First-principles data

SiSeS (P21/c) by HSE06 with spin-orbit coupling where it matters, averaged at 300 K, over all directions → mean hole mass in HSE06 2.70 mₑ
Ag2MgGeO4 (I-4) by HSE06 with spin-orbit coupling where it matters, averaged at 300 K, over all directions → mean hole mass in HSE06 3.27 mₑ
silver mercury vanadium oxide Ag3HgVO4 (P1) by HSE06 with spin-orbit coupling where it matters, averaged at 300 K, over all directions → mean hole mass in HSE06 0.89 mₑ
CsK2P (P-3m1) by HSE06 with spin-orbit coupling where it matters, averaged at 300 K → mean hole mass in HSE06 4.11 mₑ